{"compound": "reaction Ir(CH2CHCHCH2)(Cp)* → Ir(CH2CHCHCH2)* + (Cp)* on Ir(111)", "method": "RPBE//rev-vdW-DF2", "remark": "the saddle is mainly another motion than the bond's breaking", "energy of the transition state relative to the gas-phase reactant [eV]": 1.54}
{"compound": "HCOOH(a) → HCOO(a) + H(a) on the Mo(110) surface with a preadsorbed fluorine density of 10.7 atoms/nm²", "system": "supercell area of 1.12 nm²", "method": "optB88-vdW//rev-vdW-DF2", "remark": "the same calculation in rev-vdW-DF2 missed its lab check on clean surfaces' barriers; the layer has a lower arrangement that the search missed; the barrier may be too high, as the path starts above the reactants' lowest state; any barrier to entering the layer is left out", "energy of the transition state relative to the gas-phase reactant [eV]": -0.62}